First-principles data

Within r²SCAN+rVV10, a short-circuited Rh(111)/Hf$_{0.5}$Zr$_{0.5}$O$_{2}$(111)/Rh(111) capacitor with the film in the ferroelectric Pca2_1 phase (6 cation planes thick, ordered alloy, fcc Rh strained to fit the film, abrupt single-domain model, polarization counted from cubic fluorite, with 1/2 O removed and 1/2 N added for each outermost cation at its top interface, polarized away from the top interface) (remark: not checked against measurements; includes any change in the interface's reconstruction) is found to have an energy change from the stoichiometric interface (relative to O2 and N2 at 0 K, uncorrected) of 2.49 eV per O replaced.